DFT results

HSE06 gives a Zn-for-Ga substitution complexed with an As-for-N substitution in wurtzite gallium nitride (charge 0, spin 1/2, about Cs symmetry, nucleus: N with 3 Ga at 1.92 to 1.93 Å and 1 Zn at 1.96 Å, 3.27 Å from the atom with the most spin) an isotropic part of the nitrogen-14 hyperfine tensor of 6.90 MHz, a ¹⁴N anisotropic hyperfine constant b (A∥ = a + 2b) of 3.62 MHz, a C_Q(¹⁴N) of -0.69 MHz, an asymmetry parameter η of 0.74, a spin-up minus spin-down electron count in the atom's Voronoi cell of 0.066 electrons and a s-orbital spin population in the atom's PAW sphere of 0.003 electrons. DD-PBE0 on HSE06 geometries predicts that Se on N's site in wurtzite AlN [P63mc] (charge 0, spin 1/2, about Cs symmetry, nucleus: N with 4 Al at 1.86 to 1.90 Å, 1.88 Å from the atom with the most spin, mean of 2 alike) has an isotropic part of the nitrogen-14 hyperfine tensor of 36.0 MHz, a ¹⁴N anisotropic hyperfine constant b (A∥ = a + 2b) of 2.20 MHz, a C_Q(¹⁴N) of -0.59 MHz and a spin-up minus spin-down electron count in the atom's Voronoi cell of 0.057 electrons. PBEsol on HSE06 geometries gives a Mg-for-B substitution complexed with a C-for-B substitution in boron nitride [F-43m, No. 216] (charge +1, spin 1/2, about Cs symmetry, nucleus: N with 3 B at 1.50 to 1.51 Å and 1 Mg at 1.83 Å, 3.02 Å from the atom with the most spin, mean of 2 alike) an isotropic part of the nitrogen-14 hyperfine tensor of 0.79 MHz, a ¹⁴N anisotropic hyperfine constant b (A∥ = a + 2b) of 2.54 MHz, a C_Q(¹⁴N) of -2.91 MHz and a spin-up minus spin-down electron count in the atom's Voronoi cell of 0.043 electrons.